compound	system	theory	remark	energy relative to AbC AccA stacking [meV per unit cell]
a bilayer of GaSe-type Ga2SSe (S-Ga-Ga-Se from the bottom) on HfS2 midway between AbC AccA and AbC BaaB stacking	sites lettered from the bottom, anions in capitals, strained to a common lattice	HSE06-D3(BJ) on r2SCAN+rVV10 geometries	not checked against measurements; sensitive to the layer spacing, which this method didn't relax	23.94